Q: What does r2SCAN give for TiBeSi in #187?
A: The mass per unit volume is 3.73 g/cm^3, the signed distance to the hull of all other phases (positive above) is 43 meV per atom, the E_coh per atom is 4.93 eV/atom and the D(E_F) is 0.21 per eV per atom.

Task: estimate the r²SCAN+U result for Ca7Mg3O10 in #1.
Answer: mass per unit volume 3.39 g/cm^3

When ZnP2O6 (phase not stated) is measured, the formation enthalpy is -497.9 kcal/mol (single crystal, 298.15 K).
Task: estimate the PBE result for ZnP2O6 in C2/c.
Answer: formation energy -1.99 eV/atom

Q: What does r²SCAN+rVV10 give for LaAgSeI2 in R-3m?
A: The formation energy is -1.33 eV/atom.